Relaxed structures from a DFT study of interstitial O at the B core of the 90° Shockley partial in BAs (F-43m)

They can include metastable forms and reference structures, such as a clean host or a free molecule. Learned potentials proposed many of the starting structures, and made any amorphous part.

The defect in the dipole's cell (As288B288O), relaxed in r2SCAN:
577
Lattice="16.5858 -16.6472 0.0114 18.557 16.6472 -0.0169 0 0 13.5337" pbc="T T T"
As 17.331 -14.204 0.019
B 19.244 -13.495 0.019
As 13.288 -11.44 0.013
As 19.157 -11.423 0.016
B 15.24 -10.737 0.015
B 21.072 -10.695 0.017
As 9.281 -8.675 0.008
As 15.204 -8.655 0.012
As 21.041 -8.645 0.014
B 17.163 -7.966 0.013
As 17.18 -5.89 0.013
As 22.987 -5.915 0.007
B 24.933 -5.258 0.023
B 13.264 -5.174 0.008
B 19.144 -5.203 0.011
As 24.964 -3.208 0.031
As 13.343 -3.086 0.011
As 19.224 -3.129 0.012
B 3.213 -2.428 0.01
B 15.358 -2.414 0.013
B 21.196 -2.45 0.003
As 15.579 -0.34 0.029
B 0.988 0.355 0.024
B 17.562 0.351 0.009
As 17.795 2.424 0.013
As 29.998 2.377 0.012
As 6.505 2.494 0.015
As 12.076 2.563 0.042
B 25.823 3.015 0.033
B 19.784 3.118 0.008
B 31.939 3.13 0.006
B 14.011 3.182 0.021
As 25.849 5.133 0.012
As 14.082 5.232 0.016
As 19.889 5.193 0.007
B 27.84 5.847 -0.001
B 16.023 5.905 0.01
B 21.872 5.875 0.007
B 10.256 5.955 -0.004
As 10.254 7.983 0
As 16.054 7.965 0.007
As 21.905 7.961 0.002
B 12.193 8.642 0.019
B 17.994 8.66 0.002
B 23.875 8.655 0.004
As 12.182 10.679 0.033
As 17.975 10.731 -0.002
As 23.86 10.753 -0.007
B 14.103 11.375 -0.005
B 19.912 11.432 -0.005
As 19.837 13.509 -0.008
B 15.939 14.18 -0.012
B 26.905 -2.582 0.108
As 2.995 -0.336 0.051
B 6.754 0.395 0.101
B 11.611 0.58 0.322
As 27.212 -0.587 0.409
B 9.969 0.571 1.056
As 29.488 -0.555 1.541
B 10.283 -5.125 1.647
As 10.309 -3.008 1.592
As 9.337 2.549 1.552
As 14.409 -14.213 1.706
B 16.335 -13.499 1.709
As 16.238 -11.427 1.706
As 22.043 -11.392 1.697
B 12.258 -10.781 1.704
B 18.175 -10.73 1.705
As 12.237 -8.67 1.696
As 18.139 -8.659 1.704
As 23.932 -8.644 1.686
B 8.291 -7.965 1.701
B 14.213 -7.968 1.705
B 20.08 -7.96 1.705
B 25.876 -8 1.701
As 25.873 -5.973 1.709
As 14.23 -5.874 1.706
As 20.095 -5.897 1.704
As 8.292 -5.841 1.685
B 16.214 -5.194 1.707
B 22.045 -5.218 1.7
As 22.112 -3.152 1.7
As 4.243 -3.103 1.702
As 16.295 -3.114 1.711
B 29.699 -2.581 1.694
B 24.064 -2.491 1.716
B 6.2 -2.364 1.71
B 12.392 -2.352 1.687
B 18.286 -2.427 1.703
As 18.483 -0.354 1.696
As 24.237 -0.409 1.683
B 20.485 0.341 1.67
B 33.227 0.348 1.677
B 14.704 0.366 1.734
As 14.907 2.442 1.712
As 20.744 2.41 1.692
As 3.645 2.457 1.703
B 28.872 2.983 1.7
B 16.868 3.126 1.707
B 22.78 3.075 1.692
B 5.523 3.2 1.69
B 11.187 3.314 1.701
As 28.829 5.12 1.69
As 16.967 5.198 1.701
As 22.858 5.166 1.694
As 11.209 5.315 1.703
B 24.859 5.832 1.712
B 13.146 5.939 1.705
B 18.928 5.891 1.698
B 7.365 5.975 1.653
As 13.16 7.974 1.709
As 18.965 7.967 1.694
As 24.878 7.953 1.696
B 15.09 8.658 1.699
B 20.923 8.662 1.692
As 15.071 10.712 1.696
As 20.908 10.745 1.687
B 16.991 11.419 1.689
B 22.862 11.456 1.685
As 16.916 13.486 1.681
B 18.825 14.199 1.681
As 18.612 16.291 1.686
B 27.803 -5.318 1.756
As 27.798 -3.291 1.798
As 12.74 -0.281 1.781
B 3.963 0.377 1.759
As 26.739 2.313 1.773
As 6.034 -0.264 1.858
B 26.193 0.284 1.937
As 9.869 -0.237 3.054
B 9.412 -2.299 3.291
As 32.274 -0.383 3.336
B 23.304 0.305 3.345
B 30.233 0.311 3.312
B 8.354 3.284 3.263
As 8.332 5.305 3.323
As 17.332 -14.203 3.398
B 19.242 -13.49 3.401
As 13.283 -11.447 3.394
As 19.153 -11.425 3.397
B 15.238 -10.743 3.396
B 21.073 -10.719 3.394
As 9.281 -8.686 3.39
As 15.204 -8.66 3.395
As 21.038 -8.664 3.394
B 11.251 -7.954 3.384
B 17.163 -7.969 3.395
B 22.97 -7.98 3.383
As 17.181 -5.893 3.396
As 22.972 -5.941 3.391
As 11.258 -5.835 3.367
B 24.913 -5.316 3.394
B 13.254 -5.159 3.399
B 19.143 -5.203 3.395
B 7.309 -5.118 3.383
As 24.927 -3.298 3.399
As 30.637 -3.209 3.405
As 13.311 -3.063 3.411
As 19.223 -3.131 3.393
As 7.299 -2.982 3.367
B 3.188 -2.436 3.383
B 15.343 -2.407 3.409
B 21.187 -2.446 3.389
As 21.351 -0.371 3.374
As 2.954 -0.343 3.394
As 15.558 -0.334 3.448
B 0.983 0.357 3.379
B 17.568 0.352 3.414
As 17.801 2.424 3.398
As 23.715 2.363 3.413
As 29.966 2.385 3.373
As 12.034 2.483 3.386
As 6.474 2.561 3.392
B 13.981 3.143 3.401
B 19.792 3.115 3.388
B 31.926 3.119 3.374
As 25.844 5.126 3.43
As 14.065 5.209 3.395
As 19.894 5.193 3.387
B 27.84 5.836 3.39
B 16.013 5.89 3.392
B 21.879 5.876 3.385
B 10.252 5.973 3.385
As 10.252 7.996 3.394
As 16.046 7.954 3.388
As 21.913 7.968 3.381
B 12.194 8.639 3.405
B 17.987 8.653 3.385
B 23.889 8.669 3.382
As 12.187 10.671 3.423
As 17.969 10.724 3.38
As 23.885 10.781 3.372
B 14.1 11.384 3.395
B 19.904 11.424 3.376
As 19.822 13.499 3.369
B 15.934 14.18 3.37
B 26.825 -2.594 3.507
B 11.807 0.396 3.463
B 25.814 3.007 3.475
B 6.939 0.563 3.639
As 26.514 -0.591 3.81
B 8.574 0.554 4.399
As 24.225 -0.565 4.93
As 9.19 2.519 4.937
As 10.29 -3.009 5.043
B 6.151 -2.384 5.04
B 33.214 0.346 5.04
B 7.371 5.954 5.038
As 18.619 16.289 5.047
As 14.393 -14.217 5.085
B 16.328 -13.507 5.09
As 16.234 -11.432 5.09
As 22.038 -11.39 5.093
B 12.282 -10.748 5.086
B 18.171 -10.736 5.09
As 12.252 -8.653 5.078
As 18.134 -8.665 5.089
As 23.936 -8.653 5.072
B 8.29 -7.976 5.08
B 14.222 -7.959 5.085
B 20.075 -7.973 5.086
B 25.873 -7.986 5.093
As 25.872 -5.956 5.1
As 8.292 -5.86 5.069
As 14.238 -5.872 5.085
As 20.086 -5.913 5.086
B 27.807 -5.305 5.125
B 16.22 -5.194 5.087
B 22.031 -5.242 5.081
B 10.274 -5.129 5.064
As 22.081 -3.193 5.081
As 4.214 -3.132 5.062
As 16.306 -3.117 5.09
B 24.021 -2.578 5.076
B 29.659 -2.506 5.085
B 18.294 -2.426 5.087
B 12.339 -2.348 5.126
As 18.496 -0.352 5.096
As 29.478 -0.412 5.053
As 5.786 -0.296 5.063
B 20.475 0.346 5.074
B 3.833 0.368 5.09
As 14.887 2.44 5.1
As 20.732 2.416 5.085
As 3.636 2.459 5.08
B 16.86 3.12 5.088
B 22.749 3.096 5.083
B 28.954 3.087 5.093
B 5.521 3.212 5.091
B 11.129 3.177 5.07
As 11.176 5.235 5.071
As 16.963 5.195 5.084
As 22.847 5.178 5.082
As 28.879 5.175 5.079
B 13.12 5.9 5.087
B 18.926 5.884 5.079
B 24.845 5.853 5.096
As 13.145 7.949 5.091
As 18.961 7.959 5.076
As 24.871 7.958 5.078
B 15.082 8.637 5.08
B 20.919 8.65 5.073
As 15.07 10.691 5.076
As 20.899 10.732 5.066
B 16.987 11.414 5.071
B 22.85 11.434 5.062
As 16.915 13.486 5.063
B 18.825 14.196 5.059
As 27.796 -3.274 5.16
B 14.584 0.371 5.155
As 26.987 2.348 5.163
As 12.505 -0.259 5.259
B 27.529 0.307 5.325
As 8.66 -0.272 6.411
As 7.183 -3.119 6.719
B 9.123 -2.333 6.663
As 21.429 -0.38 6.732
As 32.354 -0.377 6.744
B 23.482 0.305 6.702
B 30.412 0.306 6.714
B 6.698 0.385 6.702
As 23.753 2.372 6.745
B 8.344 3.243 6.672
As 8.32 5.275 6.725
As 17.329 -14.205 6.785
B 19.244 -13.498 6.786
As 13.288 -11.44 6.781
As 19.156 -11.425 6.782
B 15.241 -10.738 6.784
B 21.075 -10.708 6.783
As 9.282 -8.679 6.778
As 15.205 -8.655 6.78
As 21.043 -8.653 6.779
B 11.255 -7.961 6.767
B 17.163 -7.967 6.781
B 22.979 -7.966 6.766
As 11.269 -5.852 6.751
As 17.18 -5.89 6.782
As 22.987 -5.918 6.774
B 24.932 -5.26 6.79
B 7.255 -5.197 6.751
B 13.264 -5.173 6.777
B 19.144 -5.203 6.779
As 24.964 -3.209 6.798
As 30.64 -3.225 6.76
As 13.342 -3.087 6.781
As 19.225 -3.129 6.779
B 3.193 -2.448 6.767
B 15.357 -2.414 6.781
B 21.197 -2.45 6.77
As 2.962 -0.352 6.796
As 15.578 -0.34 6.798
B 0.97 0.353 6.783
B 17.562 0.351 6.776
As 17.794 2.422 6.78
As 29.998 2.377 6.78
As 6.484 2.476 6.769
As 12.06 2.553 6.803
B 25.824 3.014 6.8
B 19.783 3.116 6.775
B 31.939 3.129 6.774
B 13.999 3.176 6.784
As 25.848 5.133 6.779
As 14.075 5.226 6.781
As 19.887 5.19 6.773
B 27.84 5.846 6.768
B 10.248 5.943 6.76
B 16.018 5.901 6.775
B 21.87 5.87 6.773
As 10.249 7.974 6.765
As 16.049 7.961 6.773
As 21.901 7.954 6.768
B 12.189 8.636 6.785
B 23.871 8.644 6.768
B 17.989 8.655 6.767
As 12.18 10.675 6.8
As 17.969 10.725 6.763
As 23.851 10.735 6.756
B 14.102 11.373 6.762
B 19.904 11.422 6.759
As 19.82 13.499 6.752
B 15.938 14.178 6.755
B 26.905 -2.582 6.875
B 11.593 0.57 7.077
As 27.212 -0.588 7.176
B 9.937 0.565 7.785
As 29.489 -0.555 8.309
As 5.863 -0.422 8.292
As 9.323 2.538 8.313
B 10.275 -5.115 8.414
As 10.296 -2.991 8.36
B 6.136 -2.467 8.402
B 20.484 0.341 8.437
B 33.231 0.347 8.446
B 7.367 5.962 8.419
B 22.84 11.416 8.449
As 16.916 13.484 8.449
B 18.826 14.196 8.449
As 14.41 -14.214 8.474
B 16.337 -13.502 8.478
As 16.24 -11.429 8.474
As 22.047 -11.41 8.465
B 12.257 -10.781 8.472
B 18.177 -10.733 8.474
As 12.237 -8.669 8.464
As 18.14 -8.661 8.471
As 23.933 -8.653 8.451
B 8.289 -7.962 8.469
B 14.213 -7.968 8.473
B 20.082 -7.964 8.471
B 25.875 -8.004 8.467
As 25.873 -5.976 8.475
As 14.229 -5.873 8.474
As 20.096 -5.9 8.47
As 8.286 -5.836 8.453
B 27.803 -5.32 8.523
B 16.213 -5.194 8.474
B 22.046 -5.22 8.467
As 4.196 -3.163 8.456
As 22.112 -3.153 8.467
As 16.295 -3.114 8.479
B 29.7 -2.581 8.461
B 24.064 -2.492 8.483
B 18.285 -2.427 8.47
B 12.384 -2.348 8.452
As 18.483 -0.354 8.463
As 24.237 -0.409 8.45
As 12.727 -0.278 8.545
B 3.908 0.376 8.513
B 14.695 0.367 8.498
As 26.739 2.314 8.541
As 14.9 2.441 8.476
As 20.744 2.41 8.459
As 3.645 2.455 8.471
B 28.872 2.984 8.468
B 16.862 3.125 8.472
B 22.78 3.074 8.459
B 5.534 3.172 8.472
B 11.176 3.306 8.464
As 28.829 5.121 8.459
As 16.963 5.195 8.467
As 22.857 5.165 8.462
As 11.204 5.309 8.468
B 24.859 5.832 8.48
B 13.142 5.936 8.47
B 18.923 5.885 8.464
As 13.158 7.972 8.475
As 18.958 7.958 8.461
As 24.876 7.952 8.463
B 20.914 8.647 8.458
B 15.088 8.656 8.465
As 15.07 10.71 8.463
As 20.892 10.723 8.453
B 16.991 11.417 8.456
As 18.617 16.288 8.458
As 27.798 -3.293 8.565
B 26.193 0.284 8.704
O 7.198 -0.09 9.4
As 9.851 -0.213 9.845
B 8.366 3.287 10.045
B 22.971 -7.983 10.148
As 11.254 -5.828 10.133
B 7.295 -5.092 10.144
As 7.277 -2.942 10.118
B 9.4 -2.276 10.061
As 21.351 -0.371 10.14
As 32.278 -0.383 10.106
B 23.303 0.305 10.112
B 30.236 0.311 10.08
As 29.967 2.385 10.14
B 31.928 3.118 10.141
As 8.342 5.305 10.092
As 21.911 7.967 10.148
As 17.968 10.724 10.148
As 23.88 10.78 10.14
B 19.904 11.421 10.145
As 19.824 13.497 10.14
B 15.937 14.181 10.139
As 17.337 -14.206 10.169
B 19.247 -13.495 10.174
As 13.283 -11.448 10.161
As 19.157 -11.428 10.165
B 15.239 -10.743 10.163
B 21.077 -10.725 10.163
As 9.278 -8.68 10.159
As 15.204 -8.661 10.162
As 21.041 -8.668 10.159
B 17.163 -7.97 10.162
B 11.249 -7.949 10.15
As 17.181 -5.894 10.162
As 22.973 -5.944 10.156
B 24.914 -5.317 10.16
B 13.251 -5.156 10.165
B 19.143 -5.204 10.161
As 24.928 -3.299 10.165
As 30.64 -3.208 10.172
As 13.307 -3.06 10.177
As 19.223 -3.132 10.159
B 3.195 -2.446 10.155
B 15.34 -2.406 10.174
B 21.187 -2.446 10.155
As 2.976 -0.35 10.183
As 15.553 -0.333 10.213
B 0.998 0.354 10.154
B 11.799 0.4 10.226
B 17.565 0.352 10.18
As 17.798 2.424 10.163
As 23.715 2.363 10.18
As 12.031 2.488 10.154
As 6.488 2.562 10.204
B 25.813 3.008 10.242
B 13.979 3.145 10.166
B 19.79 3.114 10.154
As 25.843 5.128 10.197
As 14.066 5.211 10.162
As 19.893 5.192 10.153
B 27.839 5.84 10.158
B 16.013 5.891 10.158
B 21.878 5.876 10.152
B 10.258 5.978 10.153
As 10.255 7.999 10.16
As 16.046 7.955 10.155
B 12.197 8.642 10.171
B 17.987 8.652 10.153
B 23.887 8.67 10.15
As 12.189 10.672 10.189
B 14.101 11.385 10.162
B 26.825 -2.594 10.273
As 26.513 -0.592 10.576
B 7.125 0.604 10.629
B 8.706 0.633 11.357
As 24.225 -0.565 11.697
As 9.238 2.577 11.74
As 12.252 -8.652 11.843
As 23.939 -8.65 11.839
B 8.286 -7.961 11.848
As 8.284 -5.834 11.836
B 22.031 -5.242 11.847
B 10.271 -5.119 11.83
As 22.081 -3.193 11.847
As 4.227 -3.121 11.84
As 10.287 -2.998 11.807
B 24.021 -2.578 11.842
B 6.159 -2.359 11.834
As 29.478 -0.411 11.819
B 20.474 0.347 11.84
B 33.221 0.347 11.809
B 11.161 3.211 11.848
As 22.848 5.18 11.849
As 28.879 5.176 11.845
As 11.193 5.257 11.841
B 18.927 5.886 11.846
B 7.376 5.959 11.808
As 18.963 7.962 11.843
As 24.871 7.965 11.847
B 15.088 8.643 11.848
B 20.921 8.654 11.841
As 15.074 10.696 11.844
As 20.904 10.737 11.836
B 16.991 11.417 11.839
B 22.855 11.443 11.832
As 16.922 13.489 11.833
B 18.834 14.199 11.832
As 18.63 16.291 11.822
As 14.395 -14.217 11.853
B 16.329 -13.507 11.858
As 16.235 -11.433 11.857
As 22.041 -11.38 11.87
B 12.282 -10.747 11.852
B 18.172 -10.737 11.857
As 18.135 -8.666 11.855
B 14.222 -7.959 11.851
B 20.076 -7.973 11.851
B 25.875 -7.984 11.86
As 25.873 -5.955 11.867
As 14.237 -5.871 11.85
As 20.087 -5.913 11.852
B 27.808 -5.304 11.892
B 16.219 -5.193 11.853
As 27.797 -3.273 11.926
As 16.305 -3.117 11.856
B 29.659 -2.505 11.852
B 18.293 -2.426 11.852
B 12.338 -2.343 11.891
As 18.494 -0.352 11.862
B 3.87 0.374 11.881
B 14.582 0.373 11.922
As 26.987 2.348 11.929
As 14.887 2.442 11.866
As 20.731 2.417 11.851
As 3.648 2.462 11.855
B 16.86 3.122 11.854
B 22.749 3.097 11.85
B 28.954 3.088 11.859
B 5.528 3.23 11.875
As 16.964 5.196 11.851
B 13.132 5.914 11.855
B 24.845 5.857 11.864
As 13.153 7.958 11.859
As 5.829 -0.286 11.966
As 12.503 -0.254 12.023
B 27.529 0.307 12.09
As 8.709 -0.252 13.254
B 9.145 -2.322 13.439
B 11.256 -7.961 13.532
B 22.979 -7.962 13.532
As 11.27 -5.853 13.514
B 7.259 -5.166 13.532
As 30.641 -3.224 13.527
As 7.195 -3.074 13.518
As 21.429 -0.38 13.498
As 32.353 -0.376 13.509
B 23.482 0.305 13.468
B 30.412 0.306 13.479
As 23.753 2.372 13.511
B 8.359 3.274 13.456
As 8.327 5.295 13.5
